Relaxed structures from a DFT study of Bi on Si's site at the perfect 60° dislocation in Si (Fd-3m)

They can include metastable forms and reference structures, such as a clean host or a free molecule. Learned potentials proposed many of the starting structures, and made any amorphous part.

The defect in the dipole's cell (BiSi575, charge -1), relaxed in r2SCAN:
576
Lattice="18.2425 -18.9558 -1.0481 21.6862 18.9558 0.6063 0 0 15.3992" pbc="T T T"
Si 23.828 -0.403 -0.156
Si 17.617 -2.762 -0.058
Si 25.959 0.478 -0.107
Si 19.841 -16.199 0.01
Si 22.119 -15.396 0.023
Si 15.468 -3.6 0.008
Si 22.095 -3.56 -0.026
Si 24.304 -2.744 -0.003
Si 15.492 -15.438 0.063
Si 15.647 -13.086 0.133
Si 22.282 -13.03 0.073
Si 17.852 -12.252 0.088
Si 24.552 -12.266 0.114
Si 17.893 -9.893 0.107
Si 24.594 -9.874 0.112
Si 20.102 -9.085 0.084
Si 13.495 -6.838 0.145
Si 20.044 -6.722 0.054
Si 26.834 -6.653 0.129
Si 15.636 -5.952 0.088
Si 22.254 -5.926 0.055
Si 11.29 -3.182 0.143
Si 13.542 -9.156 0.174
Si 26.848 -9.075 0.173
Si 29.084 -5.759 0.194
Si 29.07 -3.307 0.154
Si 11.343 -9.89 0.339
Si 10.884 -0.933 0.33
Si 31.511 -2.636 0.372
Si 9.122 -6.145 0.48
Si 38.82 -0.432 0.522
Si 32.176 -0.324 0.523
Si 34.482 0.4 0.523
Si 6.906 -6.786 0.6
Si 9.134 -3.858 0.587
Si 34.953 2.732 0.721
Si 4.978 -2.742 0.754
Si 30.833 3.827 0.896
Si 33.037 6.759 0.877
Si 5.43 -0.407 0.968
Si 7.704 0.314 1.036
Si 1.157 0.417 0.976
Si 30.822 6.114 1.002
Si 8.401 2.623 1.134
Si 28.597 9.863 1.133
Si 28.716 3.033 1.253
Si 10.838 3.293 1.343
Si 10.84 5.747 1.298
Si 26.46 6.775 1.289
Si 13.083 9.063 1.319
Si 26.406 9.104 1.281
Si 24.294 13.068 1.344
Si 17.672 5.912 1.433
Si 24.3 5.934 1.386
Si 13.09 6.638 1.361
Si 19.885 6.708 1.427
Si 19.832 9.071 1.399
Si 15.338 9.862 1.377
Si 22.043 9.876 1.372
Si 22.088 12.236 1.394
Si 15.385 12.255 1.379
Si 17.657 13.017 1.416
Si 24.446 15.421 1.417
Si 29.147 0.801 1.523
Si 15.616 2.726 1.496
Si 22.305 2.744 1.535
Si 17.825 3.547 1.514
Si 24.456 3.583 1.474
Si 17.831 15.383 1.47
Si 20.112 16.186 1.478
Si 13.965 -0.459 1.677
Si 20.518 -0.416 1.733
Si 16.103 0.388 1.666
Si 22.692 0.4 1.741
Si 27.196 -0.334 1.814
Si 18.771 -15.399 1.944
Si 18.746 -3.569 1.884
Si 14.367 -2.81 1.928
Si 20.928 -2.762 1.876
Si 16.538 -16.242 1.966
Si 18.94 -13.04 2.002
Si 21.176 -12.235 1.998
Si 21.221 -9.87 2.009
Si 16.799 -9.098 2.038
Si 23.457 -9.081 2.027
Si 16.734 -6.746 2.014
Si 23.413 -6.703 1.992
Si 18.917 -5.929 1.971
Si 25.647 -5.892 2.032
Si 12.356 -3.911 2.047
Si 25.529 -3.512 1.956
Si 27.772 -2.644 2.029
Si 14.593 -12.263 2.069
Si 14.616 -9.927 2.096
Si 27.974 -9.919 2.116
Si 30.224 -6.618 2.144
Si 12.43 -6.193 2.122
Si 10.237 -9.169 2.302
Si 32.513 -5.882 2.253
Si 32.637 -3.497 2.294
Si 10.224 -6.868 2.364
Si 34.983 -2.762 2.352
Si 35.51 -0.434 2.435
Si 31.269 0.691 2.447
Si 5.857 -5.962 2.547
Si 8.114 -2.951 2.546
Si 37.779 0.378 2.454
Si 5.927 -3.634 2.646
Si 33.994 3.614 2.679
Si 10.837 -0.901 2.774
Si 31.792 2.95 2.782
Si 34.074 5.944 2.776
Si 2.197 -0.395 2.9
Si 4.479 0.413 2.938
Si 8.56 -0.668 2.957
Si 4.963 2.748 2.995
Si 29.723 6.821 2.969
Si 29.697 9.125 3.03
Si 7.303 3.471 3.061
Si 7.424 5.861 3.095
Si 27.564 6.009 3.201
Si 9.71 6.603 3.201
Si 11.96 9.905 3.227
Si 25.314 9.918 3.202
Si 25.34 12.25 3.247
Si 12.143 2.626 3.322
Si 27.679 3.672 3.278
Si 14.28 5.878 3.307
Si 16.514 6.692 3.344
Si 23.192 6.727 3.309
Si 16.476 9.071 3.311
Si 23.135 9.08 3.287
Si 18.714 9.858 3.323
Si 18.765 12.224 3.337
Si 21.004 13.027 3.329
Si 25.574 2.782 3.401
Si 14.388 3.495 3.384
Si 21.172 3.557 3.44
Si 21.007 5.915 3.356
Si 21.182 15.386 3.391
Si 23.421 16.227 3.368
Si 12.677 0.305 3.502
Si 18.987 2.749 3.46
Si 17.209 -0.423 3.634
Si 19.372 0.401 3.629
Si 23.898 -0.399 3.691
Si 26.065 0.468 3.709
Si 22.098 -3.556 3.822
Si 17.625 -2.766 3.799
Si 24.312 -2.744 3.848
Si 19.839 -16.197 3.859
Si 15.498 -15.436 3.906
Si 22.115 -15.388 3.871
Si 22.282 -13.024 3.921
Si 17.855 -12.252 3.937
Si 20.103 -9.084 3.932
Si 20.046 -6.72 3.901
Si 15.636 -5.958 3.943
Si 22.258 -5.923 3.903
Si 15.48 -3.603 3.854
Si 11.211 -3.001 3.856
Si 15.648 -13.081 3.974
Si 24.551 -12.26 3.961
Si 17.893 -9.892 3.956
Si 24.596 -9.869 3.961
Si 26.85 -9.072 4.022
Si 13.509 -6.875 4.05
Si 26.839 -6.648 3.98
Si 29.091 -5.763 4.046
Si 29.086 -3.315 4.007
Si 13.546 -9.185 4.053
Si 11.34 -9.907 4.195
Si 31.524 -2.653 4.217
Si 9.13 -6.098 4.316
Si 32.168 -0.34 4.319
Si 6.915 -6.756 4.44
Si 9.126 -3.798 4.411
Si 38.816 -0.436 4.366
Si 34.477 0.397 4.362
Si 5.004 -2.742 4.619
Si 34.96 2.73 4.57
Si 33.026 6.74 4.735
Si 1.138 0.421 4.816
Si 30.816 3.789 4.773
Si 5.535 -0.418 4.858
Si 30.809 6.086 4.86
Si 7.877 0.293 4.974
Si 8.434 2.629 4.994
Si 28.599 9.89 4.975
Si 26.436 6.837 5.092
Si 26.397 9.153 5.105
Si 10.854 3.301 5.202
Si 10.847 5.751 5.154
Si 24.3 5.939 5.226
Si 13.095 6.639 5.214
Si 13.085 9.064 5.172
Si 19.831 9.071 5.248
Si 15.34 9.859 5.229
Si 22.043 9.877 5.219
Si 15.387 12.25 5.232
Si 22.09 12.237 5.243
Si 24.298 13.067 5.193
Si 15.602 2.727 5.341
Si 28.727 2.96 5.261
Si 24.457 3.584 5.313
Si 17.667 5.91 5.282
Si 19.881 6.707 5.275
Si 17.658 13.013 5.265
Si 17.831 15.377 5.317
Si 24.462 15.421 5.273
Si 20.109 16.183 5.325
Si 22.304 2.753 5.373
Si 17.816 3.542 5.361
Si 13.827 -0.503 5.497
Si 15.99 0.377 5.496
Si 20.537 -0.413 5.564
Si 22.701 0.409 5.558
Si 18.752 -3.571 5.737
Si 20.934 -2.76 5.725
Si 27.243 -0.323 5.691
Si 16.539 -16.238 5.816
Si 18.774 -15.4 5.797
Si 21.177 -12.236 5.85
Si 23.415 -6.701 5.842
Si 18.926 -5.929 5.822
Si 12.282 -3.74 5.81
Si 25.536 -3.506 5.807
Si 14.368 -2.811 5.764
Si 18.941 -13.041 5.853
Si 14.607 -12.279 5.923
Si 21.222 -9.869 5.859
Si 16.804 -9.096 5.888
Si 23.459 -9.08 5.877
Si 16.743 -6.742 5.864
Si 12.382 -6.065 5.938
Si 25.649 -5.888 5.884
Si 27.784 -2.639 5.877
Si 14.634 -9.953 5.955
Si 27.976 -9.913 5.967
Si 30.228 -6.613 5.999
Si 10.24 -9.146 6.143
Si 32.518 -5.879 6.105
Si 32.648 -3.494 6.148
Si 10.216 -6.843 6.204
Si 34.993 -2.763 6.201
Si 35.518 -0.435 6.276
Si 37.789 0.38 6.3
Si 31.391 0.651 6.273
Si 5.874 -5.953 6.401
Si 8.176 -2.948 6.42
Si 29.1 0.88 6.391
Si 5.971 -3.622 6.51
Si 34.023 3.618 6.536
Si 31.834 2.939 6.633
Si 34.086 5.946 6.629
Si 2.177 -0.396 6.724
Si 4.438 0.424 6.744
Si 4.962 2.752 6.835
Si 29.712 6.853 6.807
Si 8.763 -0.723 6.915
Si 7.303 3.486 6.901
Si 7.424 5.872 6.94
Si 29.699 9.152 6.87
Si 27.507 6.168 7.025
Si 9.71 6.61 7.05
Si 27.582 3.882 7.065
Si 23.137 9.085 7.135
Si 11.962 9.91 7.079
Si 25.316 9.926 7.052
Si 25.351 12.259 7.098
Si 12.147 2.595 7.182
Si 25.563 2.797 7.244
Si 14.387 3.486 7.239
Si 14.279 5.872 7.161
Si 21.007 5.918 7.202
Si 16.513 6.688 7.196
Si 23.193 6.73 7.153
Si 16.475 9.067 7.163
Si 18.714 9.854 7.174
Si 18.764 12.221 7.187
Si 21.001 13.024 7.179
Si 21.175 15.382 7.237
Si 23.41 16.223 7.21
Si 18.985 2.75 7.304
Si 21.169 3.559 7.283
Si 17.194 -0.42 7.442
Si 12.744 0.28 7.428
Si 19.364 0.4 7.445
Si 23.821 -0.396 7.521
Si 25.965 0.452 7.519
Si 17.614 -2.761 7.64
Si 19.847 -16.2 7.709
Si 22.123 -15.395 7.722
Si 15.466 -3.598 7.707
Si 22.101 -3.556 7.671
Si 24.309 -2.733 7.694
Si 15.509 -15.435 7.766
Si 15.654 -13.084 7.833
Si 22.286 -13.028 7.772
Si 24.555 -12.263 7.814
Si 17.857 -12.249 7.788
Si 17.896 -9.89 7.806
Si 24.599 -9.869 7.812
Si 20.105 -9.082 7.783
Si 13.496 -6.834 7.844
Si 20.047 -6.72 7.753
Si 26.843 -6.641 7.831
Si 15.636 -5.951 7.787
Si 22.258 -5.921 7.754
Si 11.291 -3.178 7.842
Si 13.544 -9.152 7.872
Si 26.852 -9.067 7.873
Si 29.095 -5.749 7.899
Si 29.097 -3.294 7.86
Si 11.344 -9.881 8.038
Si 10.884 -0.93 8.032
Si 31.547 -2.629 8.067
Si 9.122 -6.138 8.178
Si 38.837 -0.436 8.215
Si 32.261 -0.327 8.183
Si 34.537 0.392 8.227
Si 6.906 -6.776 8.298
Si 9.135 -3.853 8.286
Si 34.978 2.728 8.427
Si 4.978 -2.743 8.454
Si 30.816 3.849 8.584
Si 33.036 6.769 8.575
Si 5.428 -0.407 8.668
Si 7.702 0.314 8.736
Si 1.169 0.414 8.673
Si 30.818 6.134 8.691
Si 29.073 0.91 8.844
Si 8.401 2.623 8.834
Si 28.592 9.875 8.83
Si 28.655 3.165 8.963
Si 10.839 3.293 9.043
Si 10.841 5.747 8.999
Si 26.411 6.864 8.969
Si 13.084 9.065 9.023
Si 26.382 9.17 8.973
Si 24.295 13.064 9.044
Si 17.674 5.913 9.132
Si 24.287 5.939 9.079
Si 13.091 6.638 9.064
Si 19.886 6.709 9.126
Si 19.833 9.072 9.099
Si 15.34 9.861 9.081
Si 22.045 9.877 9.07
Si 22.088 12.236 9.093
Si 15.388 12.253 9.086
Si 17.661 13.014 9.117
Si 24.446 15.418 9.116
Si 15.617 2.727 9.195
Si 22.289 2.754 9.223
Si 17.825 3.548 9.212
Si 24.441 3.583 9.157
Si 17.837 15.378 9.17
Si 20.118 16.184 9.177
Si 13.967 -0.457 9.377
Si 20.494 -0.417 9.411
Si 16.105 0.389 9.366
Si 22.655 0.408 9.402
Si 27.189 -0.276 9.479
Si 18.781 -15.396 9.645
Si 18.743 -3.57 9.581
Si 14.368 -2.807 9.628
Si 20.925 -2.761 9.569
Si 16.551 -16.241 9.668
Si 18.946 -13.037 9.702
Si 21.18 -12.232 9.697
Si 21.225 -9.865 9.708
Si 16.799 -9.098 9.736
Si 23.461 -9.073 9.726
Si 16.733 -6.746 9.712
Si 23.42 -6.694 9.69
Si 18.916 -5.929 9.669
Si 25.654 -5.874 9.731
Si 12.357 -3.907 9.746
Si 25.542 -3.487 9.653
Si 27.785 -2.592 9.72
Si 14.592 -12.264 9.765
Si 14.616 -9.927 9.793
Si 27.976 -9.916 9.816
Si 12.432 -6.188 9.822
Si 30.225 -6.606 9.852
Si 10.239 -9.158 10
Si 32.515 -5.872 9.958
Si 32.645 -3.484 10.002
Si 31.214 0.697 10.017
Si 10.226 -6.859 10.063
Si 34.994 -2.762 10.052
Si 35.558 -0.442 10.131
Si 5.857 -5.962 10.25
Si 8.114 -2.95 10.248
Si 37.81 0.378 10.15
Si 5.926 -3.634 10.348
Si 31.777 2.943 10.45
Si 33.985 3.609 10.368
Si 10.837 -0.9 10.477
Si 34.073 5.942 10.468
Si 2.197 -0.399 10.603
Si 4.478 0.412 10.639
Si 8.559 -0.667 10.658
Si 4.963 2.747 10.696
Si 29.717 6.839 10.66
Si 29.698 9.14 10.725
Si 7.304 3.471 10.761
Si 7.425 5.862 10.795
Si 27.58 3.842 10.905
Si 27.516 6.138 10.869
Si 9.711 6.604 10.9
Si 11.96 9.913 10.929
Si 25.309 9.927 10.921
Si 12.145 2.625 11.023
Si 14.283 5.878 11.008
Si 16.517 6.691 11.046
Si 23.189 6.729 11.009
Si 16.478 9.07 11.014
Si 23.133 9.083 10.989
Si 18.717 9.856 11.026
Si 18.767 12.223 11.04
Si 25.338 12.256 10.957
Si 21.006 13.026 11.031
Si 25.543 2.801 11.096
Si 14.391 3.495 11.085
Si 21.168 3.559 11.139
Si 21.005 5.917 11.058
Si 21.183 15.385 11.094
Si 23.423 16.222 11.072
Si 12.679 0.305 11.204
Si 18.986 2.749 11.159
Si 17.214 -0.421 11.335
Si 23.817 -0.402 11.343
Si 19.378 0.403 11.327
Si 25.956 0.46 11.355
Si 22.092 -3.559 11.516
Si 17.628 -2.765 11.498
Si 24.301 -2.74 11.539
Si 19.84 -16.196 11.561
Si 15.5 -15.429 11.601
Si 22.116 -15.387 11.572
Si 22.282 -13.024 11.621
Si 17.856 -12.25 11.635
Si 20.103 -9.084 11.631
Si 20.043 -6.721 11.598
Si 15.639 -5.954 11.642
Si 22.254 -5.925 11.6
Si 15.482 -3.6 11.553
Si 11.212 -3.001 11.557
Si 15.649 -13.077 11.671
Si 24.552 -12.259 11.66
Si 17.893 -9.891 11.654
Si 24.596 -9.868 11.659
Si 26.85 -9.068 11.72
Si 13.512 -6.869 11.748
Si 26.839 -6.643 11.679
Si 29.086 -5.739 11.75
Si 29.079 -3.277 11.708
Si 13.552 -9.177 11.751
Si 11.347 -9.894 11.891
Si 31.532 -2.604 11.915
Si 9.13 -6.098 12.018
Si 32.211 -0.276 11.971
Si 34.514 0.409 12.034
Si 6.916 -6.759 12.143
Si 9.126 -3.799 12.112
Si 38.818 -0.436 12.076
Si 5.004 -2.744 12.321
Si 34.963 2.739 12.26
Si 30.828 3.828 12.437
Si 33.038 6.758 12.426
Si 1.138 0.422 12.521
Bi 29.172 0.575 12.539
Si 30.824 6.116 12.548
Si 5.533 -0.419 12.56
Si 7.875 0.293 12.675
Si 8.434 2.629 12.695
Si 28.6 9.887 12.68
Si 28.678 3.134 12.781
Si 26.435 6.837 12.826
Si 26.397 9.153 12.827
Si 10.854 3.301 12.901
Si 10.847 5.751 12.853
Si 24.295 5.945 12.932
Si 13.095 6.64 12.913
Si 13.086 9.065 12.871
Si 15.339 9.863 12.931
Si 22.045 9.876 12.924
Si 22.091 12.236 12.947
Si 15.386 12.255 12.935
Si 24.3 13.063 12.907
Si 15.605 2.725 13.043
Si 24.44 3.592 13.013
Si 17.67 5.907 12.984
Si 19.884 6.705 12.981
Si 19.833 9.069 12.952
Si 17.658 13.014 12.968
Si 17.83 15.378 13.022
Si 24.463 15.419 12.981
Si 20.109 16.183 13.028
Si 22.295 2.752 13.077
Si 17.821 3.54 13.065
Si 13.833 -0.504 13.198
Si 15.998 0.376 13.2
Si 20.542 -0.412 13.27
Si 22.707 0.41 13.264
Si 18.753 -3.571 13.437
Si 20.935 -2.76 13.424
Si 26.945 -0.399 13.396
Si 16.529 -16.238 13.515
Si 18.767 -15.402 13.496
Si 21.172 -12.241 13.549
Si 23.401 -6.716 13.54
Si 18.926 -5.929 13.521
Si 12.283 -3.743 13.51
Si 25.505 -3.537 13.502
Si 14.369 -2.813 13.465
Si 18.936 -13.043 13.552
Si 14.605 -12.279 13.62
Si 21.216 -9.875 13.558
Si 16.804 -9.097 13.588
Si 23.451 -9.091 13.576
Si 16.743 -6.742 13.564
Si 12.381 -6.069 13.638
Si 25.631 -5.911 13.581
Si 27.728 -2.654 13.58
Si 14.633 -9.952 13.654
Si 27.975 -9.912 13.664
Si 30.225 -6.607 13.695
Si 10.239 -9.154 13.843
Si 32.512 -5.863 13.803
Si 32.636 -3.471 13.846
Si 10.215 -6.849 13.904
Si 34.985 -2.755 13.902
Si 35.495 -0.426 13.979
Si 37.773 0.38 14.005
Si 31.395 0.687 13.989
Si 5.875 -5.957 14.105
Si 8.176 -2.95 14.121
Si 5.971 -3.625 14.211
Si 34.004 3.62 14.22
Si 31.804 2.959 14.317
Si 34.084 5.947 14.322
Si 2.174 -0.393 14.429
Si 4.436 0.425 14.446
Si 4.961 2.753 14.536
Si 29.722 6.833 14.51
Si 8.763 -0.725 14.615
Si 7.303 3.486 14.601
Si 7.423 5.872 14.64
Si 29.698 9.136 14.573
Si 27.54 6.072 14.722
Si 9.709 6.611 14.748
Si 27.615 3.758 14.761
Si 23.14 9.082 14.841
Si 11.96 9.913 14.776
Si 25.325 9.908 14.777
Si 25.356 12.246 14.811
Si 12.147 2.594 14.882
Si 25.544 2.799 14.947
Si 14.387 3.485 14.938
Si 14.279 5.87 14.86
Si 21.012 5.914 14.909
Si 16.513 6.687 14.896
Si 23.197 6.729 14.863
Si 16.475 9.066 14.862
Si 18.713 9.855 14.875
Si 18.763 12.221 14.889
Si 21 13.024 14.88
Si 21.174 15.383 14.939
Si 23.407 16.227 14.913
Si 18.99 2.747 15.011
Si 21.176 3.553 14.994
Si 17.206 -0.42 15.149
Si 12.744 0.278 15.127
Si 19.38 0.399 15.159
